DFT results

[DFT (r2SCAN)] Al1 Hf3 Ru4 (space group Pmmm): volume = 16.0 Å³/atom
[r2SCAN+D4] Cl1 Rb1 (space group R3m), point defect Se_Cl (site 2 of 2), on 1 of 14 sublattice sites: net spin moment of the cell = 1 μB, largest spin moment on one atom = 0.817 μB
[r2SCAN+rVV10] Co1 Ge1 V1 (space group Pnma), (1 0 0) surface plane, t_film = 6.0 Å: density of states within about 0.2 eV of the Fermi level = 0.711 states/eV per atom
[MVS] BaPbI (space group R-3m), sheet, 1 layer: work function = 4.81 eV
[DFT-PBEsol] In1 Sn1 Sr2 (space group Fm-3m): density of states within about 0.4 eV of the Fermi level = 0.586 states/eV per atom
[DFT-PBEsol] Al6 As6 Ga1 Sb1 (space group R3m), neutral point defect Ga_As (site 6 of 6), supercell of 42 atoms (remark: doubtful: the moment doesn't fit the electron count, so bands are partly filled on this k-mesh): calculated gap between filled and empty levels = 0.000 eV
[DFT (LDA)] Cs1 Na1 Po1 (space group P4/nmm), (1 0 0) surface plane, t_film = 10.7 Å: surface energy = 0.35 J/m2
[r2SCAN+rVV10] Nb1 O5 V1 (space group Pnma), point defect H_O (site 3 of 4), on 1 of 20 sublattice sites (remark: doubtful: the moment doesn't fit the electron count, so bands are partly filled on this k-mesh): net spin moment of the cell = 0.833 μB, largest spin moment on one atom = 0.173 μB